| Compound | Space group | Theory | Magnetization M [μB per atom] |
|---|---|---|---|
| MgRuO3 | R3c, #161 | PBE | 0.40 |